formula, case, theory, remark, net number of unpaired electrons at 2.6 Å
beryllium–calcium neutral-atom pair in isolation, "unrestricted formalism, lowest electronic state obtained", scalar-relativistic CCSD(T), "less sure, as one determinant describes the pair poorly; unlike r2SCAN's", 0.00